DFT results

With rev-vdW-DF2, we obtain for the band of the symmetric C-H stretch of CH3 bonded to Si (3 modes per cell) at the reacting site before the step O-SiMe3* + HfCl4 → O-HfCl3* + SiMe3Cl (earlier: SiMe3(NMe2) binds at O-H and loses NMe2 as HNMe2) on Q³ α-cristobalite SiO2(101) surface (4.9 SiOH nm⁻²) (1.6 nm² cell) an average length of the stretching bonds of 1.103 Å.